DFT results

Compound, Space group, Case, Theory, Result
Mg₂Al₂S₅, P-3m1, -, r²SCAN+rVV10, V/N 20 Å³ per atom
Fe₅F₁₂, C2/m, -, DFT (PBE), calculated band gap 0.1 eV
NiVO4, Cmcm, element: Li, PBE+U, average binding energy of interstitial Li 4.66 eV atom⁻¹; mean lithium intercalation potential 4.66 V; ΔV/V0 on Li insertion 5.2 %; lithium atoms accommodated per host formula unit 1
Ra₂YNbO₆, Fm-3m, -, r2SCAN meta-GGA, D_calc 7.78 g/cm³; energy above the lowest-energy combination of other phases -77 meV atom⁻¹; atomisation energy per atom 6.38 eV atom⁻¹
HfVW, Imma, -, DFT (PBE), bulk modulus K 186 GPa
tetragonal Tl₂Ba₂CuO₆, -, -, r2SCAN meta-GGA, largest local moment 0.45 Bohr magnetons; saturation magnetization 0.00 T; unsigned degree of spin polarisation at EF 0.0 %; energetic preference for ferromagnetism over the lowest-lying alternative ordering -38 meV per magnetic atom
BaYCuS₃, Cmcm, -, HSE06 hybrid DFT, calculated band gap 2.1 eV
Li₂CdCl₄, Imma, -, r²SCAN+rVV10, D_calc 3.02 g/cm³; energy above the lowest-energy combination of other phases 5 meV atom⁻¹; atomisation energy per atom 3.23 eV atom⁻¹